formula; space group; system; theory; remark; result
ordered Mg0.5Cd0.5SiP2; I-4; Co substitutional on Mg; r2SCAN with HSE06 band edges; -; "(+/0) defect level above the top of the valence band 0.26 eV; (+/0) defect level below the bottom of the conduction band 1.85 eV; (0/-) defect level above the top of the valence band 1.59 eV; (0/-) defect level below the bottom of the conduction band 0.53 eV"
lithium hexafluorotantalate; R-3; Li-site vacancy; r2SCAN with HSE06 band edges; -; "(+/0) defect level above the top of the valence band 1.29 eV; (+/0) defect level below the bottom of the conduction band 7.32 eV; (0/-) defect level above the top of the valence band 1.53 eV; (0/-) defect level below the bottom of the conduction band 7.08 eV"
AgZn2InS4; I-42m; interstitial H; r2SCAN with HSE06 band edges; -; "(+/-) defect level above the top of the valence band 1.87 eV; (+/-) defect level below the bottom of the conduction band 0.31 eV"
gallium arsenide; -; Ga-site vacancy; HSE06; v_Ga can rearrange into a lower defect; "(0/-) defect level above the top of the valence band 0.27 eV; (0/-) defect level below the bottom of the conduction band 1.08 eV; (-/2-) defect level above the top of the valence band 0.46 eV; (-/2-) defect level below the bottom of the conduction band 0.89 eV; (2-/3-) defect level above the top of the valence band 0.69 eV; (2-/3-) defect level below the bottom of the conduction band 0.66 eV"
CuPt-ordered Ga0.5Al0.5As; -; Si substitutional on Al; r2SCAN with HSE06 band edges; -; "(+/0) defect level above the top of the valence band 1.70 eV; (+/0) defect level below the bottom of the conduction band 0.01 eV"
Pr5Si2O8(SeO3)3F; P-1; Mg substitutional on Pr, site 2i at 0.31 0.92 0.14; r2SCAN with HSE06 band edges; 4f levels left out; "(0/-) defect level above the top of the valence band 1.39 eV; (0/-) defect level below the bottom of the conduction band 4.19 eV"
wurtzite AlN; P63mc; Si on Al's site next to interstitial N; r2SCAN; the host may rearrange around Si_Al–N_i(-2); (0/2-) defect level above the top of the valence band 4.01 eV
BaAgP3O9; P212121; Ba self-interstitial; HSE06; further charges may be stable; "(2+/+) defect level above the top of the valence band 3.33 eV; (2+/+) defect level below the bottom of the conduction band 1.80 eV; (+/0) defect level above the top of the valence band 3.73 eV; (+/0) defect level below the bottom of the conduction band 1.40 eV"
θ-Al2O3; C2/m; F on O's site, site 4i at 0.16 0 0.61; r2SCAN with HSE06 band edges; further charges may be stable; "(+/-) defect level above the top of the valence band 6.13 eV; (+/-) defect level below the bottom of the conduction band 0.43 eV"
Ba3Ca2Si2N6; C2/c; Cr substitutional on Ca; r2SCAN with HSE06 band edges; further charges may be stable; "(0/-) defect level above the top of the valence band 2.43 eV; (0/-) defect level below the bottom of the conduction band 0.20 eV"
SbAsSe3; Pnma; Se on As's site; r2SCAN+rVV10 with HSE06 band edges; further charges may be stable; "(+/-) defect level above the top of the valence band 0.56 eV; (+/-) defect level below the bottom of the conduction band 0.38 eV"
ordered LiTa0.75Nb0.25O3; R3; Nb on the Ta site, site 3a at 0 0 0.39; r2SCAN with HSE06 band edges; -; "(0/-) defect level above the top of the valence band 4.55 eV; (0/-) defect level below the bottom of the conduction band 0.63 eV"